harmonic transition-state theory on optB88-vdW//rev-vdW-DF2 run on reaction chd* → cyclo[CH2CHCHCHCHCH]* + H* on Ru(0001) precovered with 1.9 chd per nm², 1.59 nm² cell, chd: 1,3-cyclohexadiene (remark: the same calculation in rev-vdW-DF2 missed its lab check on clean surfaces' barriers; any barrier to entering the layer is left out; may be too fast, as any rise to the separated fragments isn't counted) finished: log10 of the reactive sticking probability at 300 °C, assuming no blocking by the layer = 0.0
harmonic transition-state theory on optB88-vdW//rev-vdW-DF2 run on N2H4* → 2 NH2* on Cl-precovered Mo(110) (5.3 Cl/nm²), cell cross-section 1.12 nm^2 (remark: the same calculation in rev-vdW-DF2 missed its lab check on clean surfaces' barriers; the layer rearranges into a higher form than its reference, and a lower one may exist; any barrier to entering the layer is left out) finished: log10 of the reactive sticking probability at 300 °C, assuming no blocking by the layer = 0.0
harmonic transition-state theory on r2SCAN+rVV10//rev-vdW-DF2 run on surface reaction CH3CH(CH3)OH_ads → CH3CH(CH3)O_ads + H_ads on Rh(111) with 3.0 × 10¹⁴ cm⁻² of preadsorbed CH2CHCH2, cell cross-section 1.01 nm^2 (remark: the same calculation in rev-vdW-DF2 missed its lab check on clean surfaces' barriers; any barrier to entering the layer is left out; the slab's lower magnetic state isn't used; may be too fast, as any rise to the separated fragments isn't counted) finished: log10 of the reactive sticking probability at 300 °C, assuming no blocking by the layer = -1.9
harmonic transition-state theory on optB88-vdW//rev-vdW-DF2 run on surface reaction RhCl3(ads) → RhCl2(ads) + Cl(ads) on Al/Rh-terminated RhAl(110) initially covered with CH3CH(CH2)CH3 at 3.0 per nm², cell cross-section 1.01 nm^2 (remark: the same calculation in rev-vdW-DF2 missed its lab check on clean surfaces' barriers; the layer rearranges into a higher form than its reference, and a lower one may exist; may be too fast, as any rise to the separated fragments isn't counted) finished: log10 of the reactive sticking probability at 300 °C, assuming no blocking by the layer = 0.0
harmonic transition-state theory on r2SCAN+rVV10//rev-vdW-DF2 run on the reaction O2* → 2 O* on Ir(111) precovered with 7.8 CO per nm², 1.03 nm² cell (remark: the same calculation in rev-vdW-DF2 missed its lab check on clean surfaces' barriers; any barrier to entering the layer is left out) finished: log10 of the reactive sticking probability at 300 °C, assuming no blocking by the layer = 0.0
harmonic transition-state theory on r2SCAN+rVV10//rev-vdW-DF2 run on Si2H6(ads) → SiH3SiH2(ads) + H(ads) on TiSi2(111) (C54 phase, Si termination, I precoverage 5.9 nm⁻²), cell cross-section 1.36 nm^2 (remark: the same calculation in rev-vdW-DF2 missed its lab check on clean surfaces' barriers; the layer has a lower arrangement that the search missed; the surface itself rearranges; the layer rearranges into a higher form than its reference, and a lower one may exist; any barrier to entering the layer is left out) finished: log10 of the reactive sticking probability at 300 °C, assuming no blocking by the layer = -6.2
harmonic transition-state theory on optB88-vdW//rev-vdW-DF2 run on the reaction SiH3Cl* → SiH2Cl* + H* on Si-terminated tetragonal WSi2(112) precovered with 6.4 Br per nm², 1.24 nm² cell (remark: the same calculation in rev-vdW-DF2 missed its lab check on clean surfaces' barriers; the layer has a lower arrangement that the search missed; the surface itself rearranges; the layer rearranges into a higher form than its reference, and a lower one may exist) finished: log10 of the reactive sticking probability at 300 °C, assuming no blocking by the layer = -11.3
harmonic transition-state theory on RPBE//rev-vdW-DF2 run on the reaction Ni(iPr-amd)2* → Ni(CH3CH(CH3)NC(CH3)NC(CH3)CH3)(iPr-amd)* + H* on Al/Ni-terminated NiAl(110) precovered with 0.6 iPr-amd per nm², 1.64 nm² cell, iPr-amd: N,N'-diisopropylacetamidinate (remark: any barrier to entering the layer is left out; may be too fast, as any rise to the separated fragments isn't counted) finished: log10 of the reactive sticking probability at 300 °C, assuming no blocking by the layer = -39.2